According to PET-OMAD-S (machine-learned potential), B2 YRh in Pm$\bar{3}$m, #221 has a polycrystalline longitudinal elastic wave velocity v$_l$ of 4.295 km/s, a transverse sound velocity v$_t$ of the polycrystalline aggregate of 1.948 km/s and a Debye temperature from elastic constants of 243.8 K. At the GW (G0W0 from PBE) level, AlBN$_2$ in R3m, #160 (-1% (11$\bar{2}$0) biaxial strain) shows a computed energy gap of 4.59 eV. According to DFT-PBEsol, TaTi2C3 in P-3m1 (on the lattice of ZrTi2C3) has a ρ$_{ab}$ (phonon-limited, 300 K) of 20.83 micro-ohm cm, a 300 K lattice-scattering resistivity along c of 18.87 micro-ohm cm, a total EPC strength λ of 0.460 and a mean free path l$_e$ of conduction electrons at 300 K of 6.659 nm. At the DFT-PBEsol level, cubic Ca$_2$Si shows an isotropic Poisson ratio (VRH) of 0.232, a polycrystalline longitudinal elastic wave velocity v$_l$ of 6.020 km/s, a transverse sound velocity v$_t$ of the polycrystalline aggregate of 3.555 km/s and a Debye temperature from elastic constants of 378.2 K.